| Crystal | Space group | Functional | Theoretical min. direct gap [eV] |
|---|---|---|---|
| Li3SeF | Pm-3m | r2SCAN | 4.78 |